TaNbN (P-3m1, #164), Nb-site W (W_{Nb}), substituted fraction x = 1/8; LDA; density of states within about 0.4 eV of the Fermi energy 0.448 states/eV per atom